Nb3Re2 in P4/mmm
functional: r²SCAN
net magnetization: 0.0 Bohr magnetons per atom

NaCrSe in P4/nmm
functional: r2SCAN+rVV10
net magnetization: 0.0 Bohr magnetons per atom

P1 Po1 Rb1 Zn2 in I4mm
functional: r²SCAN
net magnetization: 0.0 Bohr magnetons per atom

As1 H2 K1 in P2<sub>1</sub>/m
functional: r²SCAN
net magnetization: 0.0 Bohr magnetons per atom

Ba(IO3)(NO3) in Cm
functional: r2SCAN+rVV10
net magnetization: 0.0 Bohr magnetons per atom

Cs1 Na1 O4 P1 Rb1 in P2<sub>1</sub>/m
functional: r²SCAN
net magnetization: 0.0 Bohr magnetons per atom

Mo2TcAl2Si4 in C222
functional: GGA-PBEsol
net magnetization: 0.0 Bohr magnetons per atom

Hg1 Se3 Si1 in C222<sub>1</sub>
functional: r2SCAN+rVV10
net magnetization: 0.0 Bohr magnetons per atom

Sr3Cu2(CN2)N2 in P-4m2
functional: r²SCAN
net magnetization: 0.0 Bohr magnetons per atom

Ag1 Cs2 I5 Pd1 in P4/mmm
functional: r2SCAN+rVV10
net magnetization: 0.0 Bohr magnetons per atom

In3AsSe3 in P3m1
functional: r2SCAN+rVV10
net magnetization: 0.0 Bohr magnetons per atom

La1 Ni5 Sb3 in Pmm2
functional: r²SCAN
net magnetization: 0.0 Bohr magnetons per atom

Ir6 Os1 Sc1 in Fm-3m
functional: GGA-PBEsol
net magnetization: 0.0 Bohr magnetons per atom

Rh2 Y1 Zn3 in Pmma
functional: GGA-PBEsol
net magnetization: 0.0 Bohr magnetons per atom

Cu2 S2 Sr1 in P-3m1
functional: r²SCAN
net magnetization: 0.0 Bohr magnetons per atom

Br2 Sn1 in P-3m1
functional: r2SCAN+rVV10
net magnetization: 0.0 Bohr magnetons per atom

BaN2 in I4/mmm
functional: r2SCAN+D3
net magnetization: 0.0 Bohr magnetons per atom

Ge1 Ir1 Lu1 in Pnma
functional: r²SCAN
net magnetization: 0.0 Bohr magnetons per atom

Ba2Ca7B18S36 in P-3
functional: HSE06
net magnetization: 0.0 Bohr magnetons per atom

Al1 Cu1 Zn1 in P-62m
functional: GGA-PBE
net magnetization: 0.0 Bohr magnetons per atom

SbCl3 in P63/mmc
functional: r2SCAN+rVV10
net magnetization: 0.0 Bohr magnetons per atom

Cu1 Na1 Rb2 S2 in C2/c
functional: r²SCAN
net magnetization: 0.0 Bohr magnetons per atom

Be10P2Se7 in P42/nmc
functional: r2SCAN+rVV10
net magnetization: 0.0 Bohr magnetons per atom

Lu1 Si1 in Cmcm
functional: LDA
net magnetization: 0.0 Bohr magnetons per atom